Computed values

PBEsol gives CaPtAl₂ [R3m] a volume per atom of 21.0 Å³ per atom.
OFR2 gives La₂Ru₄Al₃InB₂ [I4mm] an E_f of -0.60 eV/atom.
HSEsol predicts that Ge_Al (4-fold site) in La₂Ag₄ZnAl₃ [C222] (1/9 substitution) has a N(E) within ~0.4 eV of EF of 0.504 states/eV per atom.
vdW-DF-C09 gives the (100) surface of Co2PdSi2 [P4/mbm] (9.9 Å film) a N(E) within ~0.2 eV of EF of 0.688 states/eV per atom.
HSE06 predicts that PtIn₂ [Fm-3m] has a N(E) within ~0.4 eV of EF of 0.325 states/eV per atom.
PBEsol predicts that Pt₅Sn [Cmmm] has a θD from the mean sound velocity of 234.0 K.
SG4 gives As substituting for Si (3-fold site) in Hf3Cu4Si4 [C2/m] (1 in 12) (remark: doubtful: it includes the strain energy of another functional's geometry) an energy of substitution of 0.53 eV.
PBEsol predicts that Ga_Ge in chalcopyrite MgGeAs₂ (1/8 substitution) has an energy of substitution of 0.21 eV.